HISS predicts that Pt on Zr's site in monoclinic ZrO2 (P21/c) (net spin 1 μB at charge -3 and 0 μB at charge -4, in a metastable form at charge -3) (remark: it has rearranged away from the named sites; one charge is never the lowest (negative U); the host also self-traps holes; such values missed their lab check) has a vertical emission energy for recombination of a valence band hole with the defect in charge state -4 of 3.07 eV and a Franck-Condon photoionization energy for hole release from charge -3 of 5.95 eV. HSE06 hybrid DFT predicts that the V_Al–Y_Al pair in corundum (Al2O3) (q = 0, S = 1/2, approximately C1 symmetry) (remark: a lower, rearranged state exists) has a net spin magnetization summed over all Al sites of -0.02 electrons, a net spin magnetization summed over all O sites of 1.02 electrons and a net spin magnetization summed over all Y sites of 0.00 electrons.